r2SCAN on HSE06 geometries gives the (Hf_Al–Ca_Al) defect complex in wurtzite AlN (P6_3mc, no. 186) (charge -1, spin 1/2, about C1 symmetry, nucleus: Al with 4 N at 1.84 to 1.93 Å, 3.07 Å from the atom with the most spin) (remark: the isotropic part lacks core polarization) a ²⁷Al isotropic hyperfine coupling constant of -3.14 MHz and a ²⁷Al anisotropic hyperfine constant b (A∥ = a + 2b) of 6.39 MHz.